MgFeAlCr3O8 (P1, #1) by r2SCAN+U -> single-crystal elastic constant C24 -2.7 GPa, single-crystal elastic constant C25 -6.2 GPa, single-crystal elastic constant C26 2.4 GPa, single-crystal elastic constant C34 -4.1 GPa, single-crystal elastic constant C35 -0.9 GPa, single-crystal elastic constant C36 2.2 GPa
NpTe2 (P4/nmm, #129) by r2SCAN+rVV10 -> net magnetization 0.52 T, spin polarisation P(EF) 25 %
K2BaPu3O12 (P-1, #2) by r2SCAN shifted to the HSE06 gap -> E_onset (direct absorption, α = 1/μm) 2.78 eV, calculated excess of the optical onset over the energy gap 0.03 eV, E_onset (direct absorption, α = 10/μm) 3.71 eV, absorption coefficient at 589 nm from direct transitions 0.00 per μm, ideal solar cell efficiency η (thickness L = 0.5 μm, direct absorption) 7.3 %
CoRh2TiO6 (R3, #146) by r2SCAN+U shifted to the HSE06 gap -> ordinary refractive index at 589 nm 3.01, real part of the refractive index for E ∥ c at 589 nm 3.05
Sr3Hf2VO9 (C2/m, #12) by r2SCAN+U -> net magnetic moment μ 0.00 μ_B/atom
Ag5Zn2Ga5 (C2/m, #12) by DFT-r2SCAN -> electronic DOS at the Fermi energy 0.27 per eV per atom
CrCuAl (P4/nmm) by DFT-r2SCAN -> cell volume per atom 12.8 Å³ per atom
Cs3Ag2PdCl9 (P-3m1, #164) by r2SCAN+rVV10 -> worst-axis resistivity scaling figure of merit ρ0 × λ 90.7 ×10⁻¹⁶ Ω m²
CuSbOS (Pbcm, #57) by DFT-r2SCAN -> cell volume per atom 17.3 Å³ per atom
FeRhGe2 (Pmc2_1, #26) by DFT-r2SCAN -> Ge 4p orbital occupancy per atom 2.8, Ge 4p-band center vs. EF (occupied states) -3.81 eV
Zr4CuO2 (Cmcm, #63) by DFT-r2SCAN -> CIELAB lightness L* 79, a* coordinate in CIELAB color space -1, CIELAB yellow-blue coordinate b* 3, CIELAB chroma 3
FeTaNbO6 (P42nm) by r2SCAN+U -> cell volume per atom 11.6 Å³ per atom
Sc2Pd5Al (Pbam, #55) by DFT-r2SCAN -> worst-axis resistivity scaling figure of merit ρ0 × λ 21.3 ×10⁻¹⁶ Ω m²
ferroelectric perovskite CdTiO3 (Pna2_1, #33) by DFT-r2SCAN -> incompressibility K 165 GPa; vs experiment: CdTiO3 (perovskite, Pnma): bulk modulus 212 GPa (adiabatic aggregate value)
Ca2Rh2InSn3 (Cm, #8) by DFT-r2SCAN -> average Bader volume of Ca 14.2 Å^3, average Bader volume of Rh 23.6 Å^3, average Bader volume of In 24.3 Å^3, average Bader volume of Sn 26.0 Å^3
MoCrB (Pnma, #62) by DFT-r2SCAN -> average partial charge on molybdenum by Bader partitioning 0.61 e, average partial charge on chromium by Bader partitioning 0.55 e, average partial charge on boron by Bader partitioning -1.16 e